| Crystal | Symmetry | Case | Method | Remark | Result |
|---|---|---|---|---|---|
| YHfAg | P21/m, monoclinic | - | r2SCAN+SOC | - | N(E) within ~0.4 eV of E_F 0.778 states/eV per atom |
| NiTeO | P4/nmm, tetragonal | - | PBEsol+U+SOC | doubtful: a missing or small moment may come from starting with too little spin, or none | N(E) within ~0.4 eV of E_F 0.623 states/eV per atom |
| BaNiRuGe2 | F222 | - | HSE06 | - | N(E) within ~0.4 eV of E_F 0.246 states/eV per atom |
| TaNi2 | I4/mmm, tetragonal | - | TASK | - | N(E) within ~0.4 eV of E_F 0.387 states/eV per atom |
| YMg5Pd3Zn3 | Imm2 | - | vdW-DF-cx | - | N(E) within ~0.4 eV of E_F 0.392 states/eV per atom |
| Ir3Si | I4/mcm, tetragonal | - | HSE06 | - | N(E) within ~0.4 eV of E_F 0.380 states/eV per atom |
| ZrTiAs | I4/mmm, tetragonal | - | r2SCAN+D3(BJ)-ATM | - | N(E) within ~0.4 eV of E_F 0.557 states/eV per atom |
| Zr3C | C2/m, monoclinic | - | optB88-vdW | - | N(E) within ~0.4 eV of E_F 0.884 states/eV per atom |
| Sc3CSn | Pm-3m | - | PBEsol | - | N(E) within ~0.4 eV of E_F 0.457 states/eV per atom; shear modulus (VRH average) 87.66 GPa; Hill Young's modulus E_H 207.5 GPa; C11 242.6 GPa; C12 42.75 GPa; C44 80.32 GPa |
| In3Ga3As2Bi4 | Pmm2 | - | r²SCAN | - | N(E) within ~0.4 eV of E_F 0.094 states/eV per atom |
| NiPtPd8Bi2 | C2/m, monoclinic | external pressure of 3 GPa | r2SCAN+SOC | - | N(E) within ~0.4 eV of E_F 0.809 states/eV per atom |
| TaPt2S3Se3 | Cm, monoclinic | - | HSE06+D3(BJ) | - | N(E) within ~0.4 eV of E_F 0.314 states/eV per atom |